Simulation summary

formula	space group	method	result
KMoNbO₆	P3, trigonal	DFT (r2SCAN)	Nb quadrupolar coupling constant C_Q (absolute value) 55.2 MHz; max. NQR freq. (Nb) 9.19 MHz; electric field gradient V_zz at Mo 3.50 ×10²¹ V/m²; quadrupole asymmetry parameter for molybdenum 0.00; Mo quadrupolar coupling constant C_Q (absolute value) 1.86 MHz; max. NQR freq. (Mo) 0.559 MHz
C₆H₁₀Ba₂O₁₂S₂	P2₁/m, monoclinic	r²SCAN+rVV10	S quadrupolar coupling constant C_Q (absolute value) 3.89 MHz; max. NQR freq. (S) 2.00 MHz